Calculated properties

transition-state theory on r2SCAN+rVV10 (no better than guessing on published processes) run on clean (100) face of TiN versus amorphous Si3N4 carrying 4.3 NH2 and 4.3 NH groups per square nanometer, initial uptake of (1-ethyl-1,4-cyclohexadiene)(ethylbenzene)ruthenium after the inhibitor ethanol (100 Pa; a layer with a one-molecule gap in each cell wherever it stays), under 10 Pa of precursor (remark: this method missed its lab check on sticking probabilities; first steps on ideal surfaces, not a film's selectivity; one patch of a glass that a learned potential made; the limits are for a further step that takes 1 s or no time; the slab has a lower form; this approach missed its lab check on selectivity; uptake on Si3N4 is rough; uptake on TiN(100) may be too low) finished: lower limit of log10 of the uptake rate on TiN(100) over that on Si3N4 at 150 °C = -30.1, upper bound of the log10 uptake-rate ratio of TiN(100) to Si3N4 at 150 °C = -27.8